{"formula": "pristine Si(100) with tilted dimers in a p(2×2) arrangement", "case": "PH3 adsorbed, 1.18 nm² surface unit cell", "xc": "r2SCAN+rVV10", "shortest P–Si distance between the molecule and the surface (P in the molecule, Si in the surface) [angstrom]": 2.29}
{"formula": "dried amorphous SiO2, with strained, exposed Si and 1.4 free OH per nm²", "case": "PH3 adsorbed, 1.45 nm² cell", "xc": "r2SCAN+rVV10", "remark": "one patch of a glass that a learned potential made; the slab has a lower form", "shortest P–Si distance between the molecule and the surface (P in the molecule, Si in the surface) [angstrom]": 2.35, "total Bader charge of the adsorbed molecule [e]": 0.10}